We ran rSCAN on Bi4Y3InO12 (P1) (remark: doubtful: it includes the strain energy of another functional's geometry) and found that its formation energy per atom is -2.3 eV atom⁻¹.
When a (11-20)-oriented surface of SrCuBi (P6_3/mmc) (4.6-Å-thick slab) is calculated with HSE06 hybrid DFT, the electron affinity χ is 2.7 eV.
When Hf3Ga3AlTl5 (F222) is calculated with r2SCAN meta-GGA, the N(E) within ~0.4 eV of EF is 0.308 states/eV per atom and the ΔE_mix vs. I4/mmm HfGaAl2 and I4/mmm HfGaTl2 is 14.54 meV atom⁻¹.
When Mo substituting for Nb in NbIr2Rh (P4/mmm) (1 in 8) is calculated with r2SCAN meta-GGA, the substitutional energy is 1.5 eV.
When CaTi2O4-type MgAl2O4 is calculated with DD-r2SCANH, the calculated largest eigenvalue gap in the neighborhood of the Fermi level is 9.273 eV and the calculated energy separation between the highest filled and lowest empty states is 9.273 eV.
When Mg3Sc4Hf (P4/mmm) is calculated with r2SCAN meta-GGA, the average volume per atom is 23 Å3/atom.
When silver incorporated on the magnesium sublattice (AgMg) (site 2 of 6) in Mg3ZnO4 (R3m) (dopant: Ag, 16.7%) is calculated with DFT (PBEsol), the total spin magnetic moment of the cell is 1 Bohr magnetons and the largest single-site spin moment (m_max) is 0.379 Bohr magnetons.
We ran HISS on neutral chromium on the iridium site (CrIr) in CrIrAl2 (Fm-3m) (32-atom simulation cell) and found that its N(E) within ~0.4 eV of EF is 0.157 states/eV per atom, its DOS spin polarization near EF is 7.24 %, its total spin magnetic moment of the cell is 26.48 Bohr magnetons and its largest single-site spin moment (m_max) is 3.534 Bohr magnetons.
We ran DD-PBE0 on Ba2PbB6O12 (R-3) and found that its calculated largest eigenvalue gap in the neighborhood of the Fermi level is 6.844 eV and its calculated energy separation between the highest filled and lowest empty states is 6.844 eV.
We ran HSE06 hybrid DFT on SnSi6Ge7 (Cm) and found that its calculated largest eigenvalue gap in the neighborhood of the Fermi level is 0.837 eV and its calculated energy separation between the highest filled and lowest empty states is 0.837 eV.
We ran r2SCAN+D4 on bismuth incorporated on the tellurium sublattice (BiTe) (site 3 of 7) in Cd3Zn4Te7 (P1) (site fraction 1/14) (remark: doubtful: it includes the strain energy of another functional's geometry) and found that its substitutional energy is 2.0 eV.
When the (001) surface of KNaZnSe2 (C2/c) (8.1 Å film) is calculated with HSE12s, the calculated minimum direct band gap is 2.825 eV.
We ran r2SCAN+SOC on vanadium incorporated on the titanium sublattice in TiW7 (P4/mmm) (site fraction 1/4) and found that its N(E) within ~0.4 eV of EF is 0.386 states/eV per atom.
We ran r2SCAN+SOC on In2Ga3AsSb4 (Imm2) (remark: doubtful: it includes the strain energy of another functional's geometry) and found that its formation energy per atom is -0.2 eV atom⁻¹.
We ran r2SCAN meta-GGA on CdHgZn2Te3Se (Pm) and found that its formation energy per atom is -0.5 eV atom⁻¹.
We ran HSE06 hybrid DFT on a (11-20)-oriented surface of Ru2RhCoAl4 (R3m) (8.3-Å-thick slab) and found that its calculated band gap is 0.0 eV.